Relaxed structures from a DFT study of these cases:
- B on Si's site with added H near the interface of SiO2 on Si(001)
- B on Si's site near the interface of SiO2 on Si(001)

They can include metastable forms and reference structures, such as a clean host or a free molecule. Learned potentials proposed many of the starting structures, and made any amorphous part.

A periodic cell (BH7O86Si165), relaxed in r2SCAN:
259
Lattice="12.1738 0 0 0 12.1738 0 -0.3008 0.1299 29.8115" pbc="T T T"
O 0.982 8.326 0.005
O 5.985 6.073 0.103
Si 9.367 11.247 0.121
O 3.82 1.386 0.217
Si 2.476 8.95 0.409
Si 2.27 0.921 0.544
O 10.418 10.078 0.483
Si 4.498 5.553 0.64
Si 11.744 7.677 0.639
Si 7.121 10.567 0.632
Si 5.3 1.918 0.7
Si 11.915 3.908 0.732
Si 7.473 6.621 0.675
Si 9.567 3.28 0.895
O 9.89 0.295 1.03
Si 2.328 10.981 1.686
Si 3.527 7.337 1.828
Si 6.118 0.078 1.929
Si 7.209 8.59 1.936
Si 10.913 9.429 1.929
Si 1.12 2.433 1.95
Si 8.419 4.963 2.036
Si 12.109 5.866 1.988
Si 4.829 3.735 2.07
Si 9.666 1.394 2.227
Si 5.33 8.01 3.245
Si 0.514 10.422 3.166
Si 4.176 11.562 3.152
Si 2.923 3.143 3.315
Si 1.77 6.641 3.264
Si 9.043 9.094 3.337
Si 7.806 0.691 3.44
Si 6.647 4.283 3.413
Si 10.251 5.556 3.39
Si 11.585 1.788 3.455
Si 1.119 8.552 4.542
Si 3.543 1.222 4.565
Si 5.989 6.176 4.645
Si 4.75 9.804 4.633
Si 10.874 3.681 4.701
Si 2.363 4.916 4.726
Si 8.44 10.963 4.676
Si 12.123 12.114 4.728
Si 7.2 2.482 4.796
Si 9.648 7.342 4.765
Si 1.776 0.615 6.023
Si 5.324 1.835 6.028
Si 4.197 5.53 6.044
Si 11.518 7.974 6.022
Si 2.919 9.162 5.971
Si 6.59 10.371 6.017
Si 9.059 3.076 6.087
Si 0.517 4.309 6.054
Si 7.794 6.732 6.063
Si 10.256 11.565 6.054
Si 9.658 1.234 7.411
Si 1.135 2.457 7.378
Si 4.766 3.676 7.389
Si 8.417 4.903 7.424
Si 12.089 6.138 7.397
Si 3.545 7.358 7.373
Si 7.191 8.555 7.408
Si 10.874 9.762 7.419
Si 2.352 10.97 7.384
Si 5.974 12.194 7.388
Si 7.805 0.646 8.745
Si 11.485 1.862 8.755
Si 2.946 3.082 8.752
Si 6.585 4.274 8.768
Si 10.259 5.525 8.758
Si 1.739 6.727 8.755
Si 5.358 7.95 8.756
Si 9.033 9.141 8.761
Si 0.525 10.4 8.761
Si 4.16 11.573 8.762
Si -0.085 0.054 10.125
Si 3.554 1.25 10.105
Si 7.213 2.465 10.138
Si 10.883 3.696 10.12
Si 2.352 4.9 10.127
Si 5.938 6.107 10.112
Si 9.622 7.312 10.138
Si 1.11 8.553 10.096
Si 4.761 9.76 10.134
Si 8.412 10.986 10.085
Si 10.232 11.602 11.434
Si 1.739 0.665 11.493
Si 5.368 1.861 11.482
Si 9.051 3.109 11.483
Si 0.55 4.278 11.496
Si 4.145 5.502 11.535
Si 7.756 6.715 11.463
Si 11.471 7.928 11.465
Si 2.925 9.121 11.469
Si 6.593 10.406 11.464
Si 9.675 1.261 12.803
Si -0.019 6.12 12.831
Si 7.159 8.562 12.792
Si 10.812 9.762 12.775
Si 2.321 10.961 12.775
Si 5.992 12.228 12.843
Si 1.197 2.488 12.917
Si 4.769 3.66 12.89
Si 8.386 4.925 12.86
Si 3.499 7.327 12.899
Si 10.285 5.609 14.099
Si 8.965 9.199 14.13
Si 0.488 10.321 14.092
Si 4.134 11.546 14.136
Si 7.828 0.749 14.184
Si 11.517 1.816 14.185
Si 5.348 7.994 14.182
Si 6.567 4.25 14.282
Si 1.726 6.66 14.342
Si 3.022 3.032 14.362
H 9.152 3.147 14.435
Si 10.353 3.572 15.246
Si 5.981 6.188 15.495
Si 9.696 7.411 15.455
Si 8.359 11.06 15.455
Si -0.116 12.115 15.459
Si 3.572 1.086 15.625
Si 1.058 8.566 15.573
Si 4.749 9.792 15.581
Si 7.085 2.385 15.775
Si 2.451 4.859 15.764
Si 7.926 6.599 16.687
Si 1.762 0.143 16.816
Si 6.43 10.931 16.789
Si 10.264 11.394 16.765
Si 11.264 8.44 16.877
Si 2.805 9.403 16.875
Si 5.505 1.03 17
Si 8.762 3.553 16.975
Si 4.338 5.604 17.039
O 8.217 5.079 17.234
O 10.719 9.912 17.311
B 1.258 4.538 17.393
O 2.292 10.872 17.403
O 0.456 5.614 17.589
H 4.843 4.403 17.776
H 10.024 0.106 17.934
O 7.835 7.661 17.922
O 1.257 0.96 18.133
O 3.057 8.451 18.204
O 6.885 10.194 18.2
O 1.305 3.573 18.343
O 11.441 7.744 18.341
O 9.206 3.086 18.475
Si 4.151 7.333 18.677
Si 11.763 6.247 18.817
Si 7.029 8.711 18.837
O 10.392 5.431 18.959
O 5.535 8.12 19.002
Si 1.682 2.182 19.085
Si 4.68 1.304 19.226
O 3.278 2.149 19.329
Si 9.687 4.139 19.619
O 4.413 11.98 19.833
O 5.721 2.098 20.182
O 0.449 6.258 20.166
O 3.732 6.731 20.155
O 7.849 8.837 20.22
O 0.837 2.022 20.458
O 10.79 3.409 20.506
O 8.444 4.667 20.474
H 2.178 11.028 20.584
O 6.093 5.727 20.799
O 8.082 1.504 21.11
H 2.427 7.932 21.082
O 8.75 11.158 21.137
Si 3.511 11.38 21.066
O 10.657 0.866 21.161
Si 11.585 2.206 21.199
Si 4.73 6.361 21.403
Si 6.615 2.029 21.526
Si 7.289 4.937 21.544
Si 8.147 9.713 21.546
Si 0.553 6.91 21.642
Si 9.169 0.444 21.667
O 1.71 8.031 21.719
O 4.222 10.074 21.703
O 11.328 7.612 22.033
O 6.748 3.525 22.127
O 3.404 0.345 22.215
O 5.104 7.694 22.224
O 4.027 5.241 22.328
O 6.749 9.835 22.339
O 9.226 9.032 22.516
O 5.919 1.073 22.646
O 0.814 5.661 22.637
Si 5.267 9.255 22.611
O 11.817 2.666 22.732
O 7.784 5.847 22.79
Si 4.391 1.133 23.217
O 3.948 2.68 23.167
O 9.983 4.567 23.207
Si 10.42 8.22 23.211
O 9.069 0.519 23.282
Si 3.907 4.225 23.584
Si 11.026 3.518 23.861
Si 8.973 5.648 23.872
O 9.765 7.033 24.107
Si 1.109 5.301 24.176
O 11.325 9.132 24.205
O 5.009 9.429 24.209
O 2.48 4.477 24.287
O 11.341 0.236 24.454
Si 9.891 0.929 24.602
O 4.293 0.456 24.693
O -0.072 4.34 24.745
O 5.071 4.511 24.68
O 10.132 2.519 24.758
O 1.196 6.667 25.019
O 1.743 11.988 24.96
O 4.819 7.05 25.139
O 8.414 5.108 25.279
Si 5.459 8.499 25.463
O 7.087 8.48 25.604
Si 0.263 12.147 25.598
Si 11.211 9.366 25.816
Si 3.129 12.274 25.765
O 9.112 0.441 25.907
Si 4.965 5.615 25.862
O 9.617 9.417 26.078
O -0.208 10.737 26.282
Si 1.152 7.372 26.47
O 2.289 8.523 26.506
O 0.347 1.307 26.558
O 11.892 8.122 26.619
Si 8.104 9.258 26.609
O 2.941 1.39 26.738
O 3.351 11.002 26.733
Si 7.765 5.07 26.751
O 3.695 5.238 26.766
O 6.298 5.745 26.754
O 7.487 10.746 26.799
O 4.848 8.964 26.894
O 7.467 3.548 27.187
Si 8.302 12.091 27.181
Si 3.352 9.477 27.263
Si 1.583 1.92 27.457
O 1.767 3.541 27.614
O 1.404 6.202 27.583
O 7.282 1.028 27.741
Si 2.494 4.999 27.81
O 8.746 5.867 27.77
O 8.199 8.471 28.016
Si 7.292 2.504 28.4
O 9.334 11.728 28.37
Si 8.754 7.152 28.794
O 1.284 1.204 28.882
O 3.036 9.385 28.851
H -0.157 4.28 29.136
O 5.898 2.596 29.237
H 6.037 10.482 29.197
O 8.567 2.779 29.349
O 3.172 5.153 29.275
O 10.284 7.418 29.325

A periodic cell (BH7O86Si165), relaxed in r2SCAN:
259
Lattice="12.1738 0 0 0 12.1738 0 -0.3008 0.1299 29.8115" pbc="T T T"
O 0.968 8.327 -0.001
O 5.975 6.066 0.103
Si 9.351 11.246 0.114
O 3.81 1.385 0.215
Si 2.464 8.95 0.402
Si 2.259 0.921 0.538
O 10.404 10.079 0.477
Si 4.488 5.547 0.642
Si 11.729 7.676 0.63
Si 7.106 10.562 0.627
Si 5.29 1.917 0.697
Si 11.901 3.904 0.731
Si 7.463 6.611 0.67
Si 9.554 3.276 0.894
O 9.871 0.293 1.026
Si 2.315 10.98 1.681
Si 3.513 7.335 1.822
Si 6.106 0.074 1.926
Si 1.106 2.428 1.948
Si 7.197 8.584 1.93
Si 10.899 9.427 1.922
Si 8.406 4.958 2.037
Si 12.093 5.865 1.981
Si 4.817 3.729 2.072
Si 9.651 1.39 2.224
Si 4.163 11.556 3.149
Si 5.317 8.004 3.24
Si 0.502 10.417 3.163
Si 2.908 3.136 3.314
Si 1.755 6.638 3.257
Si 9.03 9.089 3.332
Si 7.792 0.685 3.44
Si 6.634 4.278 3.415
Si 10.238 5.551 3.387
Si 11.571 1.78 3.453
Si 1.107 8.546 4.54
Si 3.527 1.215 4.564
Si 5.975 6.172 4.643
Si 4.735 9.796 4.63
Si 10.859 3.675 4.697
Si 2.346 4.912 4.722
Si 8.425 10.956 4.675
Si 12.107 12.105 4.727
Si 7.186 2.474 4.796
Si 9.633 7.338 4.762
Si 1.76 0.605 6.022
Si 5.308 1.827 6.027
Si 4.179 5.524 6.039
Si 11.503 7.968 6.02
Si 2.908 9.152 5.972
Si 6.575 10.361 6.016
Si 9.045 3.069 6.084
Si 0.501 4.302 6.051
Si 7.779 6.728 6.061
Si 10.241 11.554 6.054
Si 9.642 1.226 7.407
Si 1.118 2.449 7.374
Si 4.745 3.671 7.384
Si 8.401 4.897 7.42
Si 12.074 6.131 7.395
Si 3.535 7.347 7.378
Si 7.177 8.548 7.412
Si 10.857 9.75 7.423
Si 2.333 10.959 7.385
Si 5.955 12.183 7.386
Si 7.787 0.633 8.738
Si 2.927 3.074 8.748
Si 11.469 1.853 8.752
Si 6.564 4.268 8.76
Si 10.242 5.517 8.756
Si 1.723 6.719 8.753
Si 5.351 7.935 8.766
Si 9.017 9.129 8.77
Si 0.507 10.389 8.766
Si 4.14 11.562 8.762
Si -0.102 0.048 10.127
Si 3.527 1.24 10.103
Si 7.182 2.453 10.118
Si 10.869 3.689 10.115
Si 2.334 4.892 10.123
Si 5.937 6.09 10.13
Si 9.608 7.297 10.149
Si 1.093 8.54 10.101
Si 4.743 9.749 10.132
Si 8.399 10.98 10.088
Si 10.219 11.598 11.441
Si 1.715 0.661 11.501
Si 5.343 1.849 11.471
Si 9.019 3.094 11.453
Si 0.534 4.271 11.495
Si 4.125 5.494 11.533
Si 7.759 6.683 11.498
Si 11.457 7.911 11.475
Si 2.907 9.114 11.47
Si 6.577 10.389 11.458
Si 9.622 1.267 12.785
Si -0.049 6.095 12.846
Si 7.141 8.549 12.796
Si 10.799 9.753 12.775
Si 2.297 10.953 12.778
Si 5.962 12.212 12.829
Si 1.145 2.479 12.926
Si 4.732 3.643 12.878
Si 8.376 4.86 12.885
Si 3.474 7.32 12.899
Si 10.275 5.52 14.136
Si 8.954 9.181 14.124
Si 0.465 10.321 14.101
Si 4.113 11.538 14.132
Si 7.794 0.736 14.16
Si 11.419 1.849 14.178
Si 5.324 7.99 14.182
Si 6.526 4.228 14.275
Si 1.706 6.654 14.35
Si 2.99 3.026 14.36
Si 9.694 7.385 15.438
Si 8.351 11.056 15.435
Si -0.15 12.138 15.438
Si 10.696 3.656 15.502
Si 5.984 6.186 15.482
Si 3.567 1.085 15.618
Si 1.043 8.564 15.583
Si 4.731 9.791 15.586
Si 7.071 2.377 15.738
Si 2.477 4.867 15.77
H 11.848 3.921 16.404
Si 7.929 6.586 16.671
Si 1.738 0.168 16.797
Si 6.432 10.918 16.779
Si 10.248 11.39 16.755
Si 8.774 3.531 16.883
Si 11.243 8.427 16.875
Si 2.782 9.421 16.883
Si 5.508 1.019 16.991
Si 4.355 5.626 17.037
O 8.226 5.054 17.174
O 10.689 9.901 17.291
B 1.339 4.6 17.436
O 2.252 10.892 17.394
O 0.68 5.765 17.682
H 4.857 4.433 17.788
H 10 0.092 17.93
O 7.822 7.617 17.931
O 1.234 1.016 18.094
O 3.048 8.477 18.215
O 6.917 10.175 18.177
O 11.385 7.736 18.346
O 9.186 3.055 18.4
O 1.345 3.632 18.393
Si 4.145 7.355 18.675
O 10.503 5.319 18.817
Si 11.805 6.26 18.819
Si 7.036 8.696 18.832
O 5.527 8.144 19.001
Si 1.684 2.206 19.079
Si 4.685 1.292 19.22
O 3.279 2.125 19.324
Si 9.7 4.111 19.53
O 4.428 11.964 19.822
O 5.724 2.09 20.175
O 0.378 6.281 20.225
O 3.734 6.74 20.15
O 7.855 8.819 20.218
O 0.831 2.025 20.445
O 8.479 4.729 20.372
O 10.739 3.361 20.477
H 2.171 11.063 20.576
O 6.107 5.737 20.764
O 8.091 1.474 21.083
H 2.416 7.918 21.109
O 8.769 11.135 21.119
Si 3.512 11.383 21.057
O 10.672 0.836 21.162
Si 11.575 2.194 21.182
Si 4.748 6.363 21.385
Si 6.639 2.033 21.506
Si 7.335 4.959 21.472
Si 8.136 9.708 21.541
Si 9.179 0.422 21.654
Si 0.523 6.939 21.685
O 1.702 8.038 21.745
O 4.189 10.061 21.697
O 6.818 3.54 22.062
O 11.311 7.66 22.072
O 3.434 0.355 22.202
O 5.122 7.695 22.212
O 4.049 5.244 22.314
O 6.723 9.867 22.299
O 9.179 9.032 22.555
Si 5.256 9.26 22.594
O 5.939 1.111 22.654
O 11.807 2.673 22.71
O 0.778 5.682 22.668
O 7.824 5.864 22.727
Si 4.405 1.15 23.212
O 3.947 2.693 23.16
O 9.994 4.581 23.211
Si 10.389 8.242 23.247
O 9.064 0.499 23.269
Si 3.908 4.239 23.576
Si 11.024 3.513 23.852
Si 8.967 5.655 23.856
O 9.75 7.038 24.135
Si 1.095 5.3 24.194
O 11.293 9.157 24.238
O 5.01 9.434 24.195
O 2.481 4.499 24.274
O 11.333 0.234 24.454
Si 9.879 0.922 24.589
O 4.29 0.469 24.687
O 10.116 2.513 24.735
O 5.065 4.519 24.681
O -0.067 4.309 24.753
O 1.734 11.996 24.958
O 1.167 6.657 25.051
O 4.811 7.059 25.129
O 8.364 5.108 25.245
Si 5.452 8.507 25.454
O 7.079 8.488 25.604
Si 0.255 12.157 25.6
Si 3.123 0.112 25.757
Si 11.197 9.384 25.848
O 9.096 0.438 25.895
Si 4.95 5.627 25.858
O 9.605 9.432 26.12
O -0.215 10.755 26.303
Si 1.137 7.38 26.491
O 2.278 8.53 26.504
O 0.339 1.321 26.551
O 11.882 8.139 26.645
Si 8.083 9.267 26.622
O 2.934 1.401 26.732
Si 7.746 5.08 26.732
O 3.343 11.012 26.726
O 3.675 5.258 26.76
O 6.279 5.755 26.757
O 7.463 10.755 26.803
O 4.836 8.973 26.883
O 7.455 3.561 27.184
Si 8.286 12.097 27.174
Si 3.342 9.486 27.256
Si 1.575 1.93 27.451
O 1.756 3.552 27.608
O 1.396 6.217 27.61
O 7.271 1.041 27.729
O 8.738 5.885 27.737
Si 2.483 5.008 27.812
O 8.165 8.477 28.029
Si 7.281 2.514 28.393
O 9.317 11.735 28.365
Si 8.738 7.151 28.784
O 3.025 9.391 28.845
O 1.276 1.212 28.876
H -0.172 4.27 29.133
O 5.888 2.599 29.235
H 6.019 10.48 29.194
O 8.556 2.784 29.344
O 3.17 5.141 29.274
O 10.268 7.42 29.315

A periodic cell (BH7O86Si165), relaxed in r2SCAN:
259
Lattice="12.1738 0 0 0 12.1738 0 -0.3008 0.1299 29.8115" pbc="T T T"
O 5.985 6.07 0.103
Si 9.362 11.246 0.12
O 3.817 1.39 0.21
Si 2.469 8.95 0.404
Si 2.268 0.923 0.54
O 10.419 10.08 0.475
Si 4.499 5.55 0.64
Si 11.734 7.676 0.623
Si 7.117 10.565 0.629
Si 5.296 1.924 0.694
Si 11.913 3.907 0.724
Si 7.472 6.615 0.673
Si 9.567 3.281 0.889
O 9.89 0.295 1.024
Si 2.326 10.982 1.679
Si 3.523 7.338 1.819
Si 6.117 0.081 1.919
Si 1.12 2.436 1.944
Si 7.208 8.589 1.929
Si 10.912 9.427 1.92
Si 8.422 4.963 2.032
Si 12.108 5.868 1.973
Si 4.829 3.735 2.07
Si 9.667 1.395 2.219
Si 4.176 11.563 3.141
Si 5.328 8.011 3.235
Si 0.515 10.421 3.159
Si 2.921 3.145 3.309
Si 1.767 6.643 3.253
Si 9.043 9.096 3.327
Si 7.806 0.693 3.428
Si 11.587 1.788 3.445
Si 6.65 4.286 3.406
Si 10.255 5.558 3.38
Si 1.124 8.553 4.535
Si 3.544 1.223 4.553
Si 5.994 6.181 4.633
Si 4.75 9.806 4.622
Si 10.882 3.683 4.687
Si 2.364 4.921 4.716
Si 8.441 10.966 4.662
Si 12.123 12.113 4.718
Si 7.208 2.486 4.782
Si 9.654 7.346 4.753
Si 1.778 0.614 6.009
Si 5.33 1.843 6.006
Si 0.522 4.31 6.044
Si 4.201 5.536 6.029
Si 7.801 6.736 6.048
Si 11.522 7.977 6.013
Si 2.926 9.162 5.966
Si 6.592 10.373 6.001
Si 10.256 11.565 6.042
Si 9.069 3.077 6.069
Si 5.98 0.031 7.361
Si 9.663 1.237 7.394
Si 1.143 2.457 7.363
Si 4.773 3.683 7.368
Si 8.431 4.904 7.402
Si 12.096 6.14 7.385
Si 3.559 7.358 7.368
Si 7.201 8.56 7.392
Si 10.875 9.764 7.41
Si 2.354 10.974 7.374
Si 7.807 0.648 8.722
Si 11.492 1.861 8.736
Si 2.958 3.087 8.732
Si 6.598 4.273 8.738
Si 10.266 5.525 8.743
Si 1.746 6.73 8.741
Si 5.381 7.949 8.748
Si 4.169 11.595 8.734
Si 9.036 9.144 8.754
Si 0.525 10.407 8.751
Si -0.079 0.065 10.118
Si 3.559 1.262 10.094
Si 7.204 2.463 10.109
Si 10.891 3.692 10.1
Si 2.359 4.899 10.105
Si 5.982 6.097 10.098
Si 9.631 7.31 10.126
Si 1.116 8.558 10.078
Si 4.79 9.789 10.087
Si 8.423 10.998 10.072
Si 9.046 3.089 11.44
Si 11.478 7.926 11.449
Si 2.949 9.178 11.399
Si 6.606 10.414 11.445
Si 10.241 11.61 11.428
Si 1.739 0.697 11.486
Si 5.372 1.864 11.476
Si 0.557 4.272 11.477
Si 4.171 5.503 11.485
Si 7.794 6.689 11.483
Si 2.34 10.993 12.742
Si 9.642 1.266 12.787
Si -0.021 6.106 12.804
Si 3.574 7.388 12.77
Si 7.188 8.57 12.769
Si 10.83 9.768 12.755
Si 6.003 12.226 12.841
Si 1.15 2.494 12.937
Si 4.746 3.669 12.872
Si 8.414 4.856 12.864
Si 10.32 5.495 14.121
Si 5.367 8.021 14.141
Si 8.994 9.184 14.111
Si 0.507 10.363 14.051
Si 4.134 11.576 14.127
Si 7.839 0.724 14.195
Si 11.427 1.832 14.2
Si 1.812 6.757 14.161
Si 6.556 4.23 14.254
Si 2.985 3.081 14.371
Si 6.036 6.212 15.43
Si 9.73 7.361 15.39
Si 10.642 3.623 15.509
Si 1.135 8.594 15.462
Si 8.409 11.029 15.476
Si -0.136 12.11 15.459
Si 3.563 1.118 15.624
Si 2.588 5.086 15.642
Si 4.766 9.813 15.558
Si 7.05 2.373 15.743
H 11.667 3.808 16.558
Si 7.961 6.605 16.647
O 1.333 5.083 16.709
Si 1.75 0.172 16.805
Si 11.385 8.284 16.753
Si 2.823 9.43 16.847
Si 6.456 10.923 16.777
Si 10.335 11.23 16.81
Si 8.725 3.539 16.88
Si 5.499 1.012 16.999
Si 4.431 5.66 17.009
O 8.209 5.073 17.173
O 10.818 9.727 17.293
O 2.288 10.892 17.379
H 4.877 4.418 17.712
B 0.929 4.699 17.943
O 7.825 7.654 17.887
H 10.11 12.049 18.028
O 1.241 1.005 18.113
O 11.736 7.402 18.059
O 3.08 8.469 18.169
O 6.905 10.188 18.19
O 9.167 3.068 18.387
O 1.441 3.59 18.527
Si 4.173 7.359 18.666
Si 11.869 5.988 18.844
Si 7.048 8.704 18.828
O 10.351 5.419 18.988
O 5.547 8.143 19.031
Si 1.694 2.136 19.167
Si 4.71 1.244 19.254
O 3.283 2.022 19.416
Si 9.649 4.086 19.568
O 4.499 11.909 19.858
O 3.722 6.726 20.12
O 5.745 2.069 20.188
O 7.889 8.81 20.201
O 0.382 6.317 20.259
O 10.769 3.311 20.41
O 0.821 1.913 20.512
O 8.403 4.571 20.451
H 2.189 11.059 20.52
O 6.066 5.697 20.779
H 2.371 7.984 21.14
O 8.692 11.153 21.108
Si 3.519 11.349 21.053
O 10.636 0.808 21.202
O 8.088 1.517 21.161
Si 11.551 2.155 21.197
Si 4.699 6.33 21.378
Si 7.269 4.914 21.523
Si 8.114 9.704 21.532
Si 6.61 2.025 21.553
Si 9.14 0.41 21.688
Si 0.502 6.95 21.721
O 4.141 10.007 21.702
O 1.703 8.024 21.831
O 11.289 7.682 22.087
O 3.414 0.31 22.206
O 6.713 3.525 22.15
O 5.074 7.649 22.224
O 3.982 5.209 22.294
O 6.686 9.814 22.267
O 9.17 9.077 22.564
Si 5.223 9.215 22.59
O 5.908 1.071 22.669
O 11.765 2.682 22.709
O 0.719 5.686 22.706
O 7.78 5.854 22.742
Si 4.372 1.119 23.218
O 3.906 2.66 23.163
O 9.973 4.602 23.208
O 9.033 0.431 23.304
Si 10.366 8.263 23.257
Si 3.861 4.211 23.567
Si 10.981 3.516 23.853
Si 8.94 5.668 23.857
O 9.705 7.061 24.131
Si 1.057 5.281 24.219
O 5.002 9.415 24.191
O 2.437 4.466 24.274
O 11.279 9.161 24.255
O 11.318 0.25 24.469
Si 9.852 0.912 24.6
O 4.266 0.448 24.696
O 10.053 2.511 24.709
O 5.022 4.509 24.665
O -0.11 4.291 24.774
O 1.712 11.995 24.973
O 1.149 6.629 25.087
O 4.805 7.048 25.131
O 8.355 5.112 25.249
Si 5.444 8.496 25.455
O 7.071 8.482 25.612
Si 0.235 12.164 25.616
Si 4.927 5.611 25.849
Si 3.102 12.279 25.77
O 9.087 0.445 25.92
Si 11.185 9.387 25.864
O 9.593 9.432 26.132
O -0.236 10.762 26.32
Si 1.123 7.375 26.515
O 2.267 8.521 26.513
O 0.323 1.329 26.566
Si 8.07 9.264 26.63
O 2.921 1.4 26.738
Si 7.734 5.073 26.733
O 11.872 8.143 26.662
O 3.323 11.007 26.739
O 3.648 5.258 26.75
O 6.256 5.722 26.752
O 7.45 10.752 26.811
O 4.827 8.97 26.88
O 7.465 3.548 27.179
Si 8.275 12.092 27.189
Si 3.334 9.479 27.26
Si 1.565 1.933 27.46
O 1.747 3.554 27.62
O 1.386 6.221 27.644
O 8.719 5.885 27.739
O 7.261 1.032 27.754
Si 2.474 5.009 27.822
O 8.155 8.478 28.039
Si 7.284 2.513 28.398
O 9.316 11.725 28.369
Si 8.736 7.151 28.786
O 3.033 9.383 28.85
O 1.274 1.21 28.883
H -0.164 4.275 29.126
O 5.892 2.616 29.236
H 6.035 10.482 29.193
O 8.561 2.786 29.345
O 3.182 5.138 29.274
O 10.27 7.419 29.311
O 0.672 8.462 29.808
